When a C atom (bonded to 3 H and Si; one of 4 alike) of intact adsorbed SiMe3(NHSiMe3) on pristine Mo(110) (0.89 nm⁻² coverage) is calculated with r²SCAN ΔSCF on r²SCAN+rVV10 geometries (remark: not checked against measurements), the initial-state part of the C 1s shift (relative to C bonded to 3 H and Si in gaseous SiMe3(NHSiMe3), a mean over 4 such atoms, after adding the adsorbate-free surface's work function) is 1.58 eV.
We ran r²SCAN + transition-state theory with a kT/h prefactor on near-interface trivalent silicon (two Si back bonds, one O back bond), HfSiO4 on Si(001) (0.6 Å into the Si from interface 2, the lower (001) face of Si against HfSiO4, total charge 0, reaction: Si-H → H in one of that atom's back bonds) (remark: one path at one site in one model; the same calculation in HSE06 missed its lab check) and found that its order of magnitude, log10(k/s⁻¹), of the forward rate with zero-point vibrational energy correction at 125 °C is -12.0 and its order of magnitude, log10(k/s⁻¹), of the forward rate with zero-point vibrational energy correction at 400 °C is -1.6.
We ran r²SCAN ΔSCF on r²SCAN+rVV10 geometries on a surface Ta atom (bonded to 5 N, and to Cl of the adsorbate; 0.5 Å below the adsorbate-free surface's top heavy atom; one of 4 alike) beside reacted GeCl4 (split into Cl2Ge (on Ta) and 2 × Cl (on Ta)) on structurally distorted (100)-oriented cubic TaN with a bare surface (0.65 nm⁻² coverage) (remark: its lab check passed, but had no case like this; the thin slab distorts; the surface is metastable, as it has a lower form; the slab is probably too thin, so it may be 0.4 eV off; other products may be lower) and found that its tantalum 4f7/2 core-electron binding energy shift (ΔCEBE) from the same level in the substrate is 0.07 eV, its initial-state component of the Ta 4f7/2 binding energy shift with respect to the substrate line is -0.03 eV and its ΔBE_final(Ta 4f7/2) vs. substrate peak is 0.10 eV.
We ran PBE0-D3(BJ)/SMD//B3LYP-D4 with no outer waters on the displacement of one H2O from [VO(H2O)5]²⁺(aq) by NO3⁻(aq) to form [VO(NO3)(H2O)4]⁺(aq) (ligand, in any protonation state: nitrate) (remark: the same calculation in ωB97M-V/SMD missed its lab check; the method's mean absolute error on like measurements is 10.0 log units) and found that its log10 of the stability constant at 25 °C is 3.1.
When the oxidation of the Ge–H bond in the SiGe cluster model Ge(SiH3)3–H by ClO⁻ in water (oxidation in a single elementary step, 1 molar etchant, 3 more waters included explicitly) is calculated with PBE0-D3(BJ)/SMD//B3LYP-D4 (remark: this method missed its lab check; B3LYP-D4 and ωB97M-V disagree, so the saddle may be misplaced; only the oxidant's O transfer was searched, and its Cl transfer may be much faster; ωB97M-V's barriers for Ge and SiGe are far above those from measured etch rates), the overall free-energy barrier ΔG‡ (25 °C, largest climb from the reactants or any earlier minimum) is 87.7 kJ/mol and the log10 of the reaction rate per bond in 1/s from the Eyring equation at 25 °C with 1 M etchant is -2.6.
When CdZrO3 perovskite (fully optimized at 0 GPa, space group R3c, pseudocubic axes chosen so that a ≤ b ≤ c) is calculated with LDA (remark: the same calculation in r2SCAN+rVV10 missed its lab check), the fractional soft-mode contribution to ε_ion along a is 0.17, the fractional soft-mode contribution to ε_ion along b is 0.17 and the fractional soft-mode contribution to ε_ion along c is 0.17.
When an O atom (in C11H10Co2O5; bonded to C; one of 5 alike) of the adsorbed product of the step CCTBA → CO* + C11H10Co2O5* (CCTBA dissociates at its Co-C bond) on pristine Al(111) (0.91 nm⁻² coverage) is calculated with r²SCAN on r²SCAN+rVV10 geometries (remark: the product may have lower forms), the ground-state Bader charge of O is -1.20 e, the final-state partial charge on O from Bader analysis, including the charge of the core hole is -0.76 e, the adsorbate Bader electron gain in the core-hole state (overstates charge transfer) is 0.82 and the spread of the O 1s initial-state shifts across like atoms (highest minus lowest) is 0.81 eV.
When a Si atom (bonded to H and 3 Cl, and to 2 O of the surface) of intact adsorbed SiHCl3 on OH-terminated m-ZrO2(-111) (4.5 bridging OH nm⁻²) (0.75 nm⁻² coverage) is calculated with r²SCAN ΔSCF on r²SCAN+rVV10 geometries (remark: not checked against measurements; at best metastable, as a reacted form is lower; a bond of the surface opens), the Si 2p3/2 core-level binding energy shift ΔE_B referenced to Si coordinated by H and 3 Cl in the free SiHCl3 molecule is -2.71 eV, the ΔE_B^IS(Si 2p3/2) with respect to Si bound to H and 3 Cl in gaseous SiHCl3 is -1.12 eV and the final-state component of the Si 2p3/2 core-level shift (CLS) vs. Si bonded to H and 3 Cl in gas-phase SiHCl3 is -1.59 eV.